AlSi2O5(OH) (P-1): theory against experiment

Density. Measurements give 2.79 g/cm³ (pyrophyllite) and 2.8 g/cm³ (pyrophyllite, specific gravity). Calculations give 2.88 g/cm³ with r2SCAN+rVV10 and 2.86 g/cm³ with r2SCAN+D4.

Formation energy. Measurements give -5640 kJ/mol for Al2Si4O10(OH)2, or -2.9227 eV/atom (formation enthalpy, pyrophyllite, 298.15 K), -5643.8 kJ/mol for Al2Si4O10(OH)2, or -2.9247 eV/atom (formation enthalpy, pyrophyllite, 298 K, calorimetry) and -5628.8 kJ/mol for Al2Si4O10(OH)2, or -2.9169 eV/atom (formation enthalpy, pyrophyllite, 298.15 K). Calculations give -2.849 eV/atom with r2SCAN+rVV10 and -2.843 eV/atom with r2SCAN+D4.